Calculated properties

Formula	Symmetry	Case	Functional	Remark	Result
BPSG oxide with atomic ratios B/Si = 3/14 and P/Si = 2/14 (simulation cell Si28B6P4O75)	-	one H2O molecule, transition-state geometry, one cell's bottleneck, ring composition 6 Si, 1 B, 1 P, 8 O, center 2.13 Å from the nearest unperturbed host atom, shortest guest–host distance 1.77 Å (H–O)	r²SCAN+rVV10	the glass is a bond-switching model; a lower path may be missing	7th highest harmonic vibrational wavenumber of the guest in the rigid glass 310 cm^-1; 8th highest harmonic vibrational wavenumber of the guest in the rigid glass 270 cm^-1
HfO2(-111) in the monoclinic phase, hydroxylated, with 2.3 atop and 2.3 bridge-site OH per nm² and 3.1 OH per nm² exchanged for Br	-	reaction OH(surface) + HBr(g) → Br(surface) + H2O(g), lateral cell area of 1.31 nm²	HSE06//r²SCAN+rVV10	not checked against measurements	mean energy change of the reaction on going from zero to this coverage -0.43 eV; mean energy change of the reaction on going from 1.5 nm⁻² to this coverage -0.28 eV
amorphous Si3N4 with 4.3 NH2 and 4.3 NH per nm²	-	reaction N-H* + HfCp(OMe)3 → N-Hf(C5H5)(OMe)2* + MeOH (HfCp(OMe)3 = (cyclopentadienyl)trimethoxohafnium) at a full inhibitor layer of acetylacetone (enol) (bound by Hacac + NH2* → C5H7O2* + NH3; 3.4 per nm²), less one molecule per cell,, 1.16 nm² cell, gas at 10 Pa	transition-state theory on optB88-vdW//r²SCAN+rVV10	not checked against measurements; its edge-sharing tetrahedra may be unusually reactive; one patch of a glass that a learned potential made; the slab has a lower form; with estimated vibrations	Arrhenius activation energy referenced to the adsorbed state at 250 °C 1.73 eV; log10 of the rate constant from the adsorbed state in s⁻¹ at 250 °C -3.5; log10(k_−1/s⁻¹) for the reverse step at 250 °C 8.6; log10 of the reactive uptake coefficient at 250 °C -17.5
tetragonal TiAl3 (titanium trialuminide)	I4/mmm	migration of the carbon interstitial, fast-diffusion direction, little anisotropy, CH4/H2 atmosphere at 1 bar per gas, dilute-limit model excluding compound formation	RPBE + harmonic transition-state theory on rescaled r²SCAN geometries and vibrations	not checked against measurements; beyond the dilute limit, so only a formal value	log₁₀[Φ/(atoms m⁻¹ s⁻¹)] at 800 °C 12.2
gas-phase ion-pair formation e⁻ + AlMeEt → AlMe⁺ + C2H5⁻ + e⁻	-	-	CCSD(T)//ωB97X-D3(BJ)	not checked against measurements	thermochemical reaction threshold ΔE(0 K) 9.67 eV
free-standing β-Ga2O3 (100) slab (C2/m phase) with 6 cation layers	-	2×1 slab with H2O adsorbed on both sides, 1 per 35 Å² on each, indexed to a 12.2 × 3.0 × 5.8 Å cell	r²SCAN+rVV10	not checked against measurements	effective co-ordination number of cation layer 1, counting inwards from each face and averaging the two 4.7; effective co-ordination number of cation layer 2, counting inwards from each face and averaging the two 4.9; effective co-ordination number of cation layer 3, counting inwards from each face and averaging the two 4.9
gaseous W(CF3)F5	-	name: pentafluoro(trifluoromethyl)tungsten	binary-encounter-Bethe (BEB) theory on Hartree-Fock orbitals with an ωB97M-V threshold	not checked against measurements; its ionization threshold is unsure; Hartree-Fock's electronic state may differ from DFT's	Maxwellian electron-impact ionization rate coefficient at Te = 2 eV 2.1e-17 m³/s; Maxwellian electron-impact ionization rate coefficient at Te = 3 eV 3e-16 m³/s; Maxwellian electron-impact ionization rate coefficient at Te = 5 eV 3.8e-15 m³/s; Maxwellian electron-impact ionization rate coefficient at Te = 10 eV 3.7e-14 m³/s
bare Mo(110)	-	reaction Mo(PhEt)2 → C16H19Mo* + H* (by C-H scission; Mo(PhEt)2 = bis(ethylbenzene)molybdenum) at a full inhibitor layer of bis(dimethylamino)dimethylsilane (bound by SiMe2(NMe2)2 → SiC6H17N2* + ½ H2; 2.0 per nm²), 1.54 nm² cell, gas at 10 Pa	transition-state theory on rev-vdW-DF2//r²SCAN+rVV10	not checked against measurements; a structure isn't fully relaxed; the inhibitors move aside, over an unknown barrier; with estimated vibrations	log10 of the reactive uptake coefficient at 250 °C -11.2